Calculated properties

formula & case & functional & remark & out-of-plane component of the cation–anion relative polar displacement for cation layer 1 [Å] & out-of-plane component of the cation–anion relative polar displacement for cation layer 2 [Å] & out-of-plane component of the cation–anion relative polar displacement for cation layer 3 [Å] & out-of-plane component of the cation–anion relative polar displacement for cation layer 4 [Å] & out-of-plane component of the cation–anion relative polar displacement for cation layer 5 [Å] & out-of-plane component of the cation–anion relative polar displacement for cation layer 6 [Å] \\
\hline
a shorted capacitor of polar (Pca21) Hf0.5Zr0.5O2 (111) between Pt(111) electrodes & 6 cation planes thick, ordered alloy, fcc Pt strained to fit the film, abrupt single-domain model, polarization counted from cubic fluorite, polarized from bottom to top, with one O vacancy just under cation plane 6 from the bottom (by its place in the cubic fluorite), on a site that is threefold in the bulk, one per 45 Å², neutral cell, planes counted from the interface that the polarization points away from & r2SCAN+rVV10 & not checked against measurements; an electrode reconstructed; the vacancy moved to another sort of site, and these values are for that one & 0.12 & 0.16 & 0.16 & 0.16 & 0.16 & 0.23 \\